Crystal	Symmetry	Theory	E_form [eV per atom]
La₁₀S₁₉	P4₂/n, no. 86	r2SCAN	-2.21
Ca₂Au₂Sb	Immm, no. 71	r2SCAN+rVV10	-0.82